monoclinic lithium metatitanate by the study of doping limits (r2SCAN, against HSE06's band edges) => p-type doping limit above the valence-band top 1.57 eV
Al2GaAs3 (Cc) by the study of doping limits (r2SCAN, against HSE06's band edges) => p-type doping limit above the valence-band top -0.44 eV, n-type doping limit below the conduction-band bottom -0.14 eV, lower doping limit -0.44 eV
orthorhombic antimony(III) selenide by the study of doping limits (r2SCAN+rVV10, against HSE06's band edges) => p-type doping limit above the valence-band top 0.09 eV, n-type doping limit below the conduction-band bottom 0.33 eV
InYTe3 (R3m) by the study of doping limits (r2SCAN+rVV10, against HSE06's band edges) => p-type doping limit above the valence-band top -0.03 eV
Zn2K4Cs2O5 (C2/m) by the study of doping limits (r2SCAN, against HSE06's band edges) => p-type doping limit above the valence-band top 0.30 eV
ZrSi2O6 (C2/c) by the study of doping limits (r2SCAN, against HSE06's band edges) => p-type doping limit above the valence-band top 1.21 eV
BiLa3O6 (C2/c) by the study of doping limits (r2SCAN, against HSE06's band edges) => p-type doping limit above the valence-band top 1.34 eV, n-type doping limit below the conduction-band bottom 0.98 eV
HfZnO3 (R3c) by the study of doping limits (r2SCAN, against HSE06's band edges) => p-type doping limit above the valence-band top 2.14 eV, n-type doping limit below the conduction-band bottom 1.39 eV
PbCa3S4 (Pm-3m) by the study of doping limits (r2SCAN+rVV10, against HSE06's band edges) => p-type doping limit above the valence-band top -1.85 eV, n-type doping limit below the conduction-band bottom 0.71 eV
Sn7Ti3O20 (Cmmm) by the study of doping limits (r2SCAN, against HSE06's band edges) => p-type doping limit above the valence-band top 1.01 eV
Ga2TeS (P-6m2) by the study of doping limits (r2SCAN+rVV10, against HSE06's band edges) => p-type doping limit above the valence-band top -0.82 eV
ZnMg2O3 (Cmc2_1) by the study of doping limits (r2SCAN, against HSE06's band edges) => p-type doping limit above the valence-band top 0.21 eV, n-type doping limit below the conduction-band bottom -0.80 eV, lower doping limit -0.80 eV
AlHg2CuTe4 (I-42m) by the study of doping limits (r2SCAN+rVV10, against HSE06's band edges) => p-type doping limit above the valence-band top 0.11 eV, n-type doping limit below the conduction-band bottom 0.36 eV, higher doping limit 0.36 eV
chalcopyrite ZnGeP2 (I-42d) by the study of doping limits (r2SCAN, against HSE06's band edges) => p-type doping limit above the valence-band top -0.15 eV, n-type doping limit below the conduction-band bottom 0.23 eV
Ga2Se5 (Cc) by the study of doping limits (r2SCAN+rVV10, against HSE06's band edges) => p-type doping limit above the valence-band top 0.00 eV
CuHg2AlSe4 (I-4) by the study of doping limits (r2SCAN, against HSE06's band edges) => p-type doping limit above the valence-band top 0.25 eV, n-type doping limit below the conduction-band bottom -0.15 eV
MgCu2P2S6 (R3) by the study of doping limits (r2SCAN+rVV10, against HSE06's band edges) => p-type doping limit above the valence-band top 0.22 eV, n-type doping limit below the conduction-band bottom 2.11 eV
β-trizinc bis(orthophosphate) by the study of doping limits (r2SCAN, against HSE06's band edges) => p-type doping limit above the valence-band top 1.74 eV
CdIn2GeN4 (Pmn21) by the study of doping limits (r2SCAN, against HSE06's band edges) => p-type doping limit above the valence-band top 2.20 eV, n-type doping limit below the conduction-band bottom -1.67 eV
InGa7O12 (P-1) by the study of doping limits (r2SCAN, against HSE06's band edges) => p-type doping limit above the valence-band top 0.94 eV
LaLiSe2 (P2_1/c) by the study of doping limits (r2SCAN, against HSE06's band edges) => p-type doping limit above the valence-band top 0.03 eV, n-type doping limit below the conduction-band bottom -0.02 eV, lower doping limit -0.02 eV
Sm2Se2S (Pnma) by the study of doping limits (r2SCAN+rVV10, against HSE06's band edges) => p-type doping limit above the valence-band top 0.08 eV, n-type doping limit below the conduction-band bottom -1.54 eV
Zn4SeS3 (I-42m) by the study of doping limits (r2SCAN+rVV10, against HSE06's band edges) => p-type doping limit above the valence-band top -0.33 eV, n-type doping limit below the conduction-band bottom 0.12 eV
LaAs2P3 (P2_1/m) by the study of doping limits (r2SCAN, against HSE06's band edges) => p-type doping limit above the valence-band top -0.46 eV